Compound  Case  Method  Upward displacement of the MoF after 10.66 fs [Å]  Upward displacement of the MoF after 24.28 fs [Å]  Upward displacement of the MoF after 40.89 fs [Å]  Upward displacement of the MoF after 59.12 fs [Å]  Upward displacement of the MoF after 78.47 fs [Å]  Upward displacement of the MoF after 94.81 fs [Å]
single-layer MoS2 in which S has been replaced by F at a density of 2.9 per square nanometre  recoil ejection of MoF from the surface, outward-normal kick to the whole MoF group incl. shared ligands, 5 Mo-S and 1 F-Mo bonds to the surface, Mo 1.53 Å below the highest atom, 1.40 nm² cell, 0 K, one trajectory, 14.24 eV recoil  r2SCAN molecular dynamics  0.50  1.02  1.52  2.04  2.58  3.01